First-principles data

optB86b-vdW on r2SCAN geometries gives Zn dissolved in MoP (P-6m2) (chemical potentials bounded by the elemental phases or spontaneous vacancy formation, competing compounds not considered) (remark: the same calculation in r2SCAN missed its lab check) an equilibrium activation energy for diffusion by the P vacancy mechanism, relative to its most stable site (Mo-rich limit) of 3.69 eV and a Q (V_P mechanism, equilibrium, P-rich, from the most stable site) of 5.76 eV.